First-principles data

gaseous GaBrI, name: bromoiodogallium / binary-encounter-Bethe (BEB) theory on G0W0 levels//ωB97X-D3(BJ) (remark: not checked against measurements) / σ_ion (total, electron impact, 70 eV) 12.9 Å² / σ_ion (total, electron impact, 100 eV) 12.0 Å² / σ_ion (total, electron impact, 200 eV) 9.02 Å² / σ_ion (total, electron impact, 500 eV) 5.24 Å² / σ_ion (total, electron impact, 1000 eV) 3.21 Å²
gaseous EtSH, name: ethanethiol / binary-encounter-Bethe (BEB) theory on G0W0 levels//ωB97X-D3(BJ) (remark: not checked against measurements) / σ_ion (total, electron impact, 70 eV) 10.3 Å² / σ_ion (total, electron impact, 100 eV) 9.82 Å² / σ_ion (total, electron impact, 200 eV) 7.54 Å² / σ_ion (total, electron impact, 500 eV) 4.30 Å² / σ_ion (total, electron impact, 1000 eV) 2.58 Å²